First-principles data

| crystal | system | functional | number of hydrogen bonds donated to the solute by outer-shell water molecules |
|---|---|---|---|
| aqueous [WO(C4H4O6)(OH)2(H2O)] complex | octahedral, singlet, ligand bound by 1 alcohol O and 1 carboxyl O, protonated at alcohol O and carboxyl O; ligand, in any protonation state: L-tartrate | B3LYP-D4/C-PCM with 12 explicit outer waters | 6 |